* clean (110)-oriented GaAs surface, surface As atom (bonded to 3 Ga, and to Al of the adsorbate; 0.2 Å below the adsorbate-free surface's top heavy atom) beside intact adsorbed AlMe2Cl, adsorbate coverage of 0.74 per nm²: HSE06 ΔSCF on r2SCAN+rVV10 geometries (remark: its lab check passed, but had no case like this) core-level As 3d5/2 binding-energy shift (relative to the substrate's own line) 0.20 eV
* bare AlN(10-10), As atom (bonded to 3 H, and to Al of the surface) of intact adsorbed AsH3, coverage 1.08 per nm²: HSE06 ΔSCF on r2SCAN+rVV10 geometries (remark: not checked against measurements; at best metastable, as a reacted form is lower) core-level As 3d5/2 binding-energy shift (relative to As bonded to 3 H in gaseous AsH3) -0.42 eV
* bare Pd(111), As atom (bonded to 3 Pd of the surface) of reacted AsH3 (split into As (on Pd) and 3 × H (on Pd)), coverage 0.95 per nm²: r2SCAN ΔSCF on r2SCAN+rVV10 geometries (remark: not checked against measurements; other products may be lower) core-level As 3d5/2 binding-energy shift (relative to As bonded to 3 H in gaseous AsH3, after adding the adsorbate-free surface's work function) -2.94 eV, initial-state part of the As 3d5/2 shift (relative to As bonded to 3 H in gaseous AsH3, after adding the adsorbate-free surface's work function) 1.51 eV, final-state (screening) part of the As 3d5/2 shift (relative to As bonded to 3 H in gaseous AsH3, after adding the adsorbate-free surface's work function) -4.45 eV
* fluorinated (001) surface of monoclinic HfO2 with a bridging F coverage of 7.6 nm⁻², As atom (bonded to 3 H, and to Hf of the surface) of intact adsorbed AsH3, adsorbate coverage of 0.95 per nm²: PBEsol ΔSCF on r2SCAN+rVV10 geometries (remark: not checked against measurements; one of several forms of this termination; the surface is metastable, as it has a lower form) core-level As 3d5/2 binding-energy shift (relative to As bonded to 3 H in gaseous AsH3) -0.10 eV
* clean (111) surface of platinum, As atom (bonded to 3 H, and to Pt of the surface) of intact adsorbed AsH3, adsorbate coverage of 0.94 per nm²: r2SCAN ΔSCF on r2SCAN+rVV10 geometries (remark: not checked against measurements; at best metastable, as a reacted form is lower) core-level As 3d5/2 binding-energy shift (relative to As bonded to 3 H in gaseous AsH3, after adding the adsorbate-free surface's work function) -0.54 eV, initial-state part of the As 3d5/2 shift (relative to As bonded to 3 H in gaseous AsH3, after adding the adsorbate-free surface's work function) 2.79 eV, final-state (screening) part of the As 3d5/2 shift (relative to As bonded to 3 H in gaseous AsH3, after adding the adsorbate-free surface's work function) -3.33 eV